A two-dimensional structure of monoclinic Ta₂MoS₅Se (Cm) (1 layer) was studied in rVV10, where its DOS near EF (about ±0.2 eV) equals 0.661 states/eV per atom.
Within PBEsol, orthorhombic Hf₂Co₂Zn (Immm) is found to have a DOS near EF (about ±0.2 eV) of 0.858 states/eV per atom, a G_VRH of 53.06 GPa, a Hill-averaged Young's modulus of 144.0 GPa, a ν_VRH of 0.357, a vL (polycrystal) of 4.458 km s⁻¹ and an isotropic aggregate VS of 2.104 km s⁻¹.